* InGaZnO$_{4}$ (R3m) containing 1.4×10²¹ cm⁻³ of Re_Zn defects (11.1% of Zn sites), structure with Ga and Zn occupying different layers, periodically repeated neutral dopant, undoped r2SCAN lattice parameters, site symmetry 1, scalar-relativistic: LAK on r2SCAN geometries (remark: not checked against measurements; another form is close in energy, and other methods may prefer it) average energy of the spin-majority Re d-derived level within the conduction band, referenced to the valence-band maximum 5.14 eV, bottom of the majority-spin Re d level in the conduction band, above the valence band edge 4.94 eV, upper edge of the majority-spin Re d band in the conduction band, above the VBM 5.30 eV, percent occupancy of the majority-spin Re d resonant level in the conduction band 0.0 %, Re site-projected fraction of the majority-channel Re d-like CB states 37 %